r2SCAN gives monoclinic Zr2MoN in C2/m a calculated VBM–CBM gap of 0.0 eV.
HSE06 gives IrCu2 in Immm a V/N of 13 Å³/atom.
PET-MAD-S 1.6 (machine-learned potential) gives tetragonal Ga4Re3MnSi4 in I4mm (ε_[110] = +1.5%, uniaxial) a V/N of 13 Å³/atom.
r2SCAN gives tetragonal Y3Si2N3O4 in I-4m2 a hole effective mass m_h* harmonically averaged over directions of 1.000 m₀.